Task: estimate the r2SCAN+rVV10 result for AgCd$_2$GaSe$_2$S$_2$ (Cm) (for T = 300 K).
Answer: lattice thermal conductivity κ$_L$ in the a direction 0.76 W m-1 K-1, κ$_L$ along b 1.2 W m-1 K-1 and κ$_{ph}$ ∥ c 0.92 W m-1 K-1